Simulation summary

r2SCAN meta-GGA gives Hf7Ti2P (Cmcm) (no spin) a ΔE$_{f}$ of -0.3 eV/atom.